{"formula": "Be₂Si₂P₃As", "sg": "Pm, #6", "case": "P1 ordering, 50% unlike pairs", "xc": "r2SCAN meta-GGA", "mean atomic volume [A^3/atom]": 17}
{"formula": "V₂HfC₂", "sg": "R3̄m, #166", "xc": "GGA-PBEsol", "mean atomic volume [A^3/atom]": 11}